Simulation summary

OFR2 predicts that YAuSO (Cm) (remark: doubtful: it includes the strain energy of another functional's geometry) has an energy of mixing from YAuO2 and YAuS2 in the R-3m structure of 23.96 meV/atom.
PBEsol gives Y2Au2S3O (Pm) (remark: doubtful: the cell and its end members may not have kept one structure) an energy of mixing from YAuO2 and YAuS2 in the R-3m structure of 60.28 meV/atom.